Simulation summary

Task: estimate the rev-vdW-DF2 result for CH2CCHCCH on the Ni/Si-terminated NiSi(010) surface (b < a < c setting) (remark: this method missed its lab check).
Answer: ΔE_ads (negative for stable adsorption) -4.48 eV and ΔEf [CH4(g)/H2(g) reference] 4.88 eV